crystal & symmetry & system & method & electronic density of states near the Fermi level (within about 0.2 eV) [states/eV per atom] \\
\hline
Y3Sn7 & Cmmm & (100) surface, 8.7 Å film & DFT (r2SCAN) & 0.326 \\
(010)-oriented ordered Ta₀.₅Nb₀.₅W₃ surface & Imm2 & thickness t = 11.2 Å & DFT (r2SCAN) & 0.555 \\